DFT results

Q: What does GGA-PBEsol give for the solute Ge on the (100) surface of copper (Cu) (Fm3̄m) (Ge adsorbed on the terrace of unreconstructed stepped (9 1̄ 1), with 11.4 Å terraces and step edges parallel to [011], one adatom every 7.6 Å along the step direction)?
A: The perpendicular distance d⊥ above the bulk-terminated terrace is 1.52 angstrom and the shortest Ge-Cu interatomic distance is 2.38 angstrom.